Relaxed structures from a DFT study of Au on Ga's site at the Ga core of the 30° Shockley partial in GaAs (F-43m)

They can include metastable forms and reference structures, such as a clean host or a free molecule. Learned potentials proposed many of the starting structures, and made any amorphous part.

The defect in the perfect supercell (As288AuGa287, charge +1, net moment 1 μB), relaxed in r2SCAN:
576
Lattice="20.8284 -19.6372 0 20.8284 19.6372 0 0 0 16.0337" pbc="T T T"
As 20.829 -17.182 0
Ga 23.144 -16.367 0.001
As 16.2 -13.908 -0.001
As 23.14 -13.912 0.002
Ga 18.516 -13.091 0
Ga 25.455 -13.097 0.003
As 11.572 -10.638 -0.001
As 18.514 -10.636 0
As 25.449 -10.642 0.004
Ga 13.886 -9.819 0
Ga 20.828 -9.818 0.002
Ga 27.763 -9.826 0.007
As 13.887 -7.364 0
As 20.829 -7.363 0.001
As 27.761 -7.372 0.009
Ga 30.087 -6.568 0.011
Ga 9.257 -6.548 -0.001
Ga 16.2 -6.545 0
Ga 23.144 -6.545 0.002
As 9.258 -4.093 -0.001
As 16.201 -4.09 0
As 23.145 -4.091 0.001
Ga 4.63 -3.275 -0.001
Ga 11.572 -3.274 0
Ga 18.515 -3.271 0.001
Ga 25.46 -3.275 -0.001
As 4.629 -0.821 0
As 11.572 -0.819 0.001
As 18.515 -0.816 0
As 25.459 -0.82 -0.001
As 39.346 -0.816 -0.001
Ga 0.004 0 -0.001
Ga 6.944 -0.004 0.001
Ga 13.886 0 0.001
Ga 20.829 0.001 0
Ga 34.719 0 -0.001
As 6.942 2.45 0.002
As 13.885 2.457 0.001
As 20.828 2.456 0
Ga 9.256 3.266 0.003
Ga 16.197 3.278 -0.001
Ga 23.142 3.273 -0.001
Ga 37.032 3.274 -0.001
As 9.253 5.721 0.005
As 16.195 5.736 -0.002
As 23.141 5.728 -0.001
Ga 11.567 6.537 0.007
Ga 25.456 6.545 -0.001
Ga 32.399 6.544 -0.001
Ga 18.51 6.551 0
As 11.562 8.995 0.01
Ga 13.869 9.83 0.02
Ga 27.77 9.816 -0.002
Ga 16.165 13.096 0.001
As 13.851 12.282 0.089
Ga 19.673 -16.364 2.004
As 19.671 -13.909 2.005
As 26.612 -13.914 2.007
Ga 15.044 -13.091 2.004
Ga 21.985 -13.092 2.006
As 15.043 -10.636 2.004
As 21.982 -10.638 2.006
As 28.923 -10.642 2.01
Ga 10.414 -9.82 2.003
Ga 17.357 -9.818 2.005
Ga 24.296 -9.82 2.009
As 10.415 -7.365 2.003
As 17.358 -7.363 2.005
As 24.295 -7.366 2.007
As 31.238 -7.368 2.023
Ga 12.729 -6.547 2.004
Ga 19.672 -6.544 2.005
Ga 26.608 -6.547 2.013
As 5.786 -4.094 2.003
As 12.73 -4.091 2.004
As 19.673 -4.089 2.005
As 26.619 -4.094 2.003
As 33.56 -4.098 2.009
Ga 8.101 -3.276 2.004
Ga 15.044 -3.273 2.004
Ga 21.987 -3.272 2.004
Ga 28.937 -3.282 1.999
Ga 35.871 -3.272 2.002
As 1.159 -0.819 2.003
As 8.101 -0.821 2.005
As 15.043 -0.817 2.005
As 21.986 -0.817 2.004
As 28.932 -0.825 2
As 35.874 -0.817 2.003
Ga 3.473 -0.002 2.004
Ga 10.414 -0.004 2.006
Ga 17.357 0.002 2.004
Ga 24.301 -0.001 2.003
Ga 31.244 -0.009 2
Ga 38.188 0.002 2.003
As 31.246 2.45 1.998
As 3.471 2.452 2.005
As 10.414 2.451 2.007
As 17.356 2.458 2.003
As 24.3 2.454 2.003
As 38.187 2.456 2.003
Ga 5.785 3.269 2.006
Ga 12.727 3.268 2.007
Ga 19.671 3.275 2.004
Ga 26.614 3.271 2.002
Ga 33.558 3.272 2.003
As 12.727 5.724 2.01
As 19.669 5.73 2.003
As 26.614 5.725 2.002
As 33.557 5.728 2.002
Ga 8.096 6.541 2.009
Ga 15.04 6.54 2.008
Ga 21.984 6.546 2.003
Ga 28.927 6.543 2.002
As 15.041 8.996 2.016
As 21.983 9.001 2.001
As 28.928 8.998 2.002
Ga 10.408 9.814 2.014
Ga 17.352 9.822 2.004
Ga 24.298 9.817 2.002
As 17.352 12.276 2.003
As 24.298 12.272 2
Ga 19.67 13.094 2
Ga 26.613 13.089 2.002
As 19.672 15.547 2.002
Ga 21.988 16.365 2.002
Ga 33.554 -6.556 2.07
As 20.829 -17.183 4.008
Ga 23.143 -16.365 4.009
As 16.2 -13.908 4.008
As 23.141 -13.911 4.01
Ga 18.515 -13.09 4.009
Ga 25.455 -13.094 4.011
As 11.572 -10.637 4.007
As 18.513 -10.636 4.009
As 25.453 -10.639 4.012
Ga 13.886 -9.818 4.008
Ga 20.827 -9.818 4.011
Ga 27.766 -9.822 4.013
As 13.887 -7.363 4.008
As 20.827 -7.363 4.01
As 27.764 -7.367 4.015
Ga 9.257 -6.548 4.007
Ga 16.201 -6.544 4.009
Ga 23.14 -6.544 4.012
Ga 30.075 -6.549 4.019
As 9.258 -4.094 4.008
As 16.201 -4.089 4.009
As 23.145 -4.09 4.009
As 30.087 -4.094 4.008
As 37.03 -4.089 4.005
Ga 4.631 -3.274 4.007
Ga 11.572 -3.275 4.008
Ga 18.515 -3.27 4.009
Ga 25.46 -3.273 4.007
Ga 32.398 -3.269 4.005
As 4.63 -0.82 4.008
As 11.572 -0.82 4.009
As 18.514 -0.815 4.009
As 25.459 -0.819 4.007
As 32.401 -0.816 4.005
As 39.344 -0.817 4.006
Ga 0.002 0.001 4.007
Ga 6.944 -0.003 4.009
Ga 13.886 -0.002 4.01
Ga 20.829 0.001 4.009
Ga 27.773 -0.004 4.005
Ga 34.715 0.002 4.006
As 6.943 2.452 4.01
As 13.886 2.453 4.011
As 20.828 2.456 4.008
As 27.772 2.451 4.005
As 34.716 2.457 4.006
Ga 9.256 3.27 4.011
Ga 16.199 3.269 4.01
Ga 23.143 3.273 4.008
Ga 30.085 3.269 4.004
Ga 37.03 3.275 4.007
As 9.255 5.724 4.012
As 16.2 5.725 4.012
As 23.141 5.727 4.007
As 30.087 5.724 4.005
Ga 11.569 6.542 4.013
Ga 18.513 6.546 4.008
Ga 25.456 6.544 4.007
Ga 32.4 6.545 4.007
As 11.569 8.997 4.015
As 18.513 9.001 4.008
As 25.456 8.998 4.006
Ga 13.883 9.813 4.019
Ga 20.828 9.819 4.007
Ga 27.77 9.815 4.007
As 13.894 12.265 4.046
As 20.829 12.273 4.004
As 27.771 12.27 4.005
Ga 16.202 13.094 4.009
Ga 23.145 13.092 4.004
As 23.144 15.545 4.006
Ga 18.516 16.366 4.006
Ga 19.673 -16.363 6.012
As 19.671 -13.909 6.012
As 26.613 -13.912 6.014
Ga 15.044 -13.089 6.011
Ga 21.985 -13.092 6.013
As 15.043 -10.635 6.012
As 21.984 -10.637 6.014
As 28.926 -10.639 6.016
Ga 10.414 -9.82 6.011
Ga 17.357 -9.816 6.013
Ga 24.297 -9.82 6.015
As 10.414 -7.365 6.012
As 17.358 -7.362 6.014
As 24.297 -7.365 6.016
As 31.238 -7.364 6.018
Ga 12.729 -6.547 6.012
Ga 19.672 -6.542 6.015
Ga 26.608 -6.545 6.017
Ga 33.549 -6.541 6.012
As 5.788 -4.094 6.011
As 12.73 -4.092 6.013
As 19.674 -4.088 6.014
As 26.615 -4.092 6.013
As 33.557 -4.087 6.006
Ga 8.101 -3.275 6.012
Ga 15.043 -3.273 6.013
Ga 21.988 -3.271 6.014
Ga 28.928 -3.274 6.012
Ga 35.872 -3.271 6.008
As 1.159 -0.818 6.011
As 8.101 -0.821 6.013
As 15.043 -0.818 6.014
As 21.987 -0.817 6.013
As 28.929 -0.819 6.011
As 35.873 -0.816 6.009
Ga 3.474 -0.001 6.012
Ga 10.415 -0.003 6.013
Ga 17.357 0.001 6.015
Ga 24.302 -0.001 6.013
Ga 31.24 0.004 6.007
Ga 38.187 0.002 6.01
As 3.472 2.454 6.013
As 10.414 2.452 6.014
As 17.357 2.457 6.016
As 24.3 2.454 6.012
As 31.244 2.457 6.009
As 38.187 2.456 6.011
Ga 5.786 3.271 6.013
Ga 12.727 3.27 6.015
Ga 19.671 3.274 6.014
Ga 26.615 3.269 6.011
Ga 33.558 3.275 6.01
As 12.727 5.725 6.016
As 19.67 5.729 6.013
As 26.614 5.724 6.011
As 33.558 5.729 6.011
Ga 8.098 6.544 6.015
Ga 15.042 6.54 6.016
Ga 21.985 6.546 6.013
Ga 28.928 6.542 6.01
As 15.046 8.992 6.017
As 21.984 9 6.011
As 28.928 8.997 6.011
Ga 10.411 9.818 6.017
Ga 17.357 9.819 6.013
Ga 24.299 9.817 6.011
As 17.367 12.274 6.007
As 24.301 12.271 6.009
Ga 19.678 13.094 6.009
Ga 26.616 13.089 6.01
As 19.675 15.548 6.009
Ga 21.989 16.366 6.01
As 20.83 -17.181 8.015
Ga 23.144 -16.364 8.016
As 16.201 -13.907 8.015
As 23.142 -13.91 8.017
Ga 18.515 -13.089 8.016
Ga 25.456 -13.093 8.018
As 11.572 -10.636 8.016
As 18.514 -10.635 8.017
As 25.455 -10.638 8.018
Ga 13.886 -9.818 8.016
Ga 20.828 -9.817 8.018
Ga 27.768 -9.82 8.019
As 13.886 -7.363 8.017
As 20.829 -7.363 8.019
As 27.768 -7.366 8.019
Ga 9.257 -6.548 8.016
Ga 16.2 -6.544 8.018
Ga 23.143 -6.544 8.02
Ga 30.08 -6.547 8.019
As 9.258 -4.093 8.016
As 16.201 -4.089 8.018
As 23.146 -4.09 8.019
As 30.088 -4.092 8.015
As 37.032 -4.088 8.009
Ga 4.632 -3.273 8.015
Ga 11.572 -3.275 8.017
Ga 18.515 -3.271 8.018
Ga 25.46 -3.273 8.019
Ga 32.398 -3.264 8.004
As 4.631 -0.819 8.015
As 11.572 -0.82 8.017
As 18.515 -0.816 8.019
As 25.459 -0.819 8.018
As 32.401 -0.811 8.009
As 39.345 -0.816 8.013
Ga 0.003 0.002 8.014
Ga 6.945 -0.002 8.016
Ga 13.886 -0.001 8.018
Ga 20.83 0.001 8.018
Ga 27.772 -0.004 8.017
Ga 34.716 0.005 8.011
As 6.944 2.453 8.017
As 13.885 2.455 8.019
As 20.828 2.456 8.018
As 27.772 2.452 8.017
As 34.716 2.458 8.013
Ga 9.257 3.271 8.017
Ga 16.198 3.273 8.022
Ga 23.143 3.273 8.017
Ga 30.084 3.272 8.013
Ga 37.03 3.276 8.014
As 9.256 5.726 8.019
As 16.199 5.73 8.022
As 23.142 5.727 8.017
As 30.086 5.727 8.016
Ga 11.569 6.545 8.018
Ga 18.513 6.547 8.019
Ga 25.457 6.544 8.016
Ga 32.4 6.546 8.014
As 11.57 8.999 8.019
As 18.513 9.002 8.017
As 25.456 8.998 8.016
Ga 13.883 9.817 8.015
Ga 20.828 9.819 8.017
Ga 27.77 9.815 8.016
As 13.897 12.269 7.977
As 20.835 12.273 8.011
As 27.771 12.27 8.016
Ga 16.205 13.095 8.006
Ga 23.149 13.092 8.014
As 23.147 15.546 8.013
Ga 18.518 16.367 8.012
Ga 19.675 -16.362 10.019
As 19.672 -13.908 10.02
As 26.614 -13.911 10.021
Ga 15.044 -13.09 10.019
Ga 21.987 -13.091 10.021
As 15.043 -10.635 10.021
As 21.985 -10.636 10.022
As 28.926 -10.638 10.022
Ga 10.414 -9.82 10.02
Ga 17.358 -9.817 10.021
Ga 24.299 -9.819 10.021
Ga 31.239 -9.817 10.021
As 10.415 -7.365 10.021
As 17.358 -7.362 10.022
As 24.302 -7.365 10.025
As 31.249 -7.363 10.017
Ga 12.728 -6.546 10.021
Ga 19.672 -6.543 10.023
Ga 26.617 -6.546 10.024
Ga 33.564 -6.543 9.954
As 5.787 -4.093 10.02
As 12.729 -4.091 10.021
As 19.673 -4.089 10.023
As 26.62 -4.093 10.024
As 33.561 -4.087 9.999
Ga 8.101 -3.275 10.021
Ga 15.043 -3.273 10.022
Ga 21.987 -3.272 10.023
Ga 28.938 -3.28 10.025
Ga 35.874 -3.267 10.011
As 1.161 -0.817 10.018
As 8.101 -0.82 10.021
As 15.043 -0.817 10.023
As 21.987 -0.817 10.022
As 28.932 -0.823 10.022
As 35.875 -0.812 10.014
Ga 3.475 0 10.019
Ga 10.415 -0.002 10.021
Ga 17.357 0.002 10.024
Ga 24.301 0 10.023
Ga 31.242 0 10.012
Ga 38.19 0.005 10.016
As 3.473 2.454 10.02
As 10.414 2.453 10.022
As 17.356 2.458 10.025
As 24.3 2.454 10.021
As 31.245 2.456 10.019
As 38.188 2.458 10.018
Ga 5.787 3.271 10.021
Ga 12.727 3.271 10.023
Ga 19.671 3.275 10.023
Ga 26.614 3.271 10.021
Ga 33.558 3.275 10.016
As 12.726 5.729 10.024
As 19.669 5.73 10.024
As 26.614 5.725 10.021
As 33.558 5.73 10.019
Ga 8.098 6.544 10.022
Ga 15.038 6.55 10.027
Ga 21.984 6.547 10.021
Ga 28.928 6.543 10.02
As 15.037 9.011 10.025
As 21.984 9.001 10.022
As 28.928 8.998 10.021
Ga 17.353 9.824 10.021
Ga 24.299 9.818 10.02
As 17.368 12.277 10.005
As 24.299 12.272 10.021
Ga 19.681 13.096 10.014
Ga 26.614 13.089 10.021
As 19.678 15.549 10.014
Ga 21.992 16.367 10.017
As 13.878 12.315 11.931
As 20.831 -17.18 12.023
Ga 23.146 -16.364 12.024
As 16.201 -13.906 12.024
As 23.142 -13.91 12.025
Ga 18.517 -13.089 12.024
Ga 25.457 -13.094 12.025
As 11.572 -10.638 12.025
As 18.515 -10.635 12.025
As 25.453 -10.639 12.026
Ga 13.886 -9.819 12.025
Ga 20.829 -9.817 12.026
Ga 27.768 -9.823 12.026
As 13.886 -7.364 12.025
As 20.83 -7.363 12.027
As 27.778 -7.369 12.03
Ga 30.112 -6.561 12.037
Ga 9.257 -6.548 12.025
Ga 16.2 -6.545 12.026
Ga 23.145 -6.545 12.028
As 9.258 -4.093 12.025
As 16.201 -4.09 12.026
As 23.146 -4.091 12.027
As 30.103 -4.102 12.029
As 37.037 -4.08 12.013
Ga 4.63 -3.275 12.024
Ga 11.572 -3.274 12.025
Ga 18.515 -3.271 12.027
Ga 25.461 -3.275 12.028
Ga 32.418 -3.279 12.011
As 4.63 -0.82 12.024
As 11.572 -0.818 12.026
As 18.515 -0.816 12.027
As 25.46 -0.82 12.026
As 32.407 -0.812 12.018
As 39.349 -0.812 12.02
Ga 0.008 0.003 12.022
Ga 6.944 -0.003 12.025
Ga 13.886 0 12.027
Ga 20.829 0.001 12.026
Ga 27.774 -0.004 12.025
Ga 34.72 0.006 12.017
As 6.943 2.452 12.025
As 13.885 2.457 12.028
As 20.828 2.456 12.027
As 27.772 2.451 12.025
As 34.717 2.462 12.021
Ga 9.257 3.269 12.026
Ga 16.197 3.279 12.029
Ga 23.143 3.273 12.025
Ga 30.085 3.269 12.024
Ga 37.033 3.276 12.021
As 9.255 5.726 12.027
As 16.195 5.738 12.031
As 23.142 5.728 12.025
As 30.087 5.725 12.025
Ga 11.569 6.546 12.027
Ga 25.456 6.545 12.025
Ga 32.4 6.544 12.023
Ga 18.511 6.552 12.027
As 11.563 9.006 12.029
As 18.507 9.007 12.028
As 25.456 8.999 12.025
Ga 20.823 9.821 12.025
Ga 27.77 9.816 12.024
Ga 13.866 9.855 12.029
As 20.822 12.276 12.026
As 27.771 12.271 12.024
Ga 16.191 13.102 12
Ga 23.139 13.091 12.025
As 23.143 15.546 12.023
Ga 18.525 16.371 12.017
Ga 19.679 -16.359 14.028
As 19.673 -13.905 14.029
As 26.605 -13.919 14.031
Ga 15.044 -13.092 14.028
Ga 21.988 -13.09 14.03
As 28.903 -10.659 14.034
As 15.043 -10.636 14.029
As 21.985 -10.636 14.031
Ga 10.414 -9.82 14.028
Ga 17.358 -9.818 14.03
Ga 24.3 -9.819 14.032
As 10.415 -7.365 14.029
As 17.358 -7.363 14.03
As 24.303 -7.365 14.031
Au 33.588 -6.569 14.026
Ga 12.729 -6.547 14.029
Ga 19.672 -6.544 14.031
Ga 26.62 -6.548 14.033
As 5.787 -4.093 14.028
As 12.73 -4.091 14.03
As 19.673 -4.09 14.03
As 26.622 -4.094 14.03
As 33.602 -4.052 14.005
Ga 8.101 -3.275 14.029
Ga 15.043 -3.273 14.03
Ga 21.987 -3.272 14.03
Ga 28.94 -3.283 14.029
Ga 35.901 -3.244 14.019
As 1.158 -0.819 14.028
As 8.101 -0.82 14.03
As 15.043 -0.817 14.03
As 21.987 -0.818 14.03
As 28.933 -0.826 14.028
As 35.886 -0.788 14.024
Ga 3.473 -0.004 14.029
Ga 10.415 -0.002 14.03
Ga 17.357 0.002 14.03
Ga 24.301 -0.001 14.029
Ga 31.246 -0.01 14.026
Ga 38.204 0.013 14.026
As 31.246 2.45 14.027
As 3.469 2.45 14.029
As 10.414 2.455 14.031
As 17.356 2.459 14.031
As 24.3 2.454 14.029
As 38.191 2.466 14.027
Ga 5.784 3.263 14.03
Ga 12.727 3.273 14.031
Ga 19.671 3.276 14.03
Ga 26.614 3.271 14.028
Ga 33.558 3.271 14.027
As 12.725 5.733 14.033
As 19.669 5.731 14.03
As 26.614 5.726 14.028
As 33.558 5.727 14.028
Ga 8.092 6.525 14.033
Ga 21.984 6.547 14.029
Ga 28.927 6.543 14.028
Ga 15.033 6.565 14.032
As 15.023 9.031 14.034
As 21.982 9.002 14.028
As 28.928 8.998 14.028
Ga 10.39 9.784 14.04
Ga 17.344 9.83 14.029
Ga 24.297 9.818 14.028
As 17.326 12.284 14.024
As 24.298 12.272 14.028
Ga 19.652 13.094 14.027
Ga 26.613 13.09 14.028
As 19.669 15.548 14.025
Ga 21.987 16.363 14.027
As 31.219 -7.412 14.051
As 30.1 -4.108 16.027
As 37.027 -4.085 16.03
Ga 32.421 -3.304 16.022
As 32.409 -0.829 16.026
Ga 27.774 -0.004 16.031
As 27.772 2.451 16.032
As 34.716 2.457 16.032
Ga 30.085 3.268 16.031
As 30.086 5.724 16.031
As 18.506 9.006 16.031
As 25.456 8.999 16.032
Ga 20.823 9.82 16.032
As 20.82 12.275 16.027
As 27.772 12.271 16.032
Ga 23.138 13.091 16.029
As 23.142 15.545 16.031
Ga 18.517 16.366 16.031
